Q: What does r2SCAN+rVV10 give for a bilayer of ZrSSe (Se-Zr-S from the bottom) on GaSe with its upper layer shifted 7/12 of the cell's long diagonal from AbbA AbC stacking (sites lettered from the bottom, anions in capitals, strained to a common lattice, AbbA BcA is at 1/3) (remark: not checked against measurements)?
A: The energy relative to AbbA BcA stacking is 17.66 meV per unit cell, the interlayer spacing between the facing atomic planes is 3.306 Å and the electrostatic potential step (vacuum above minus below) is 43.9 mV.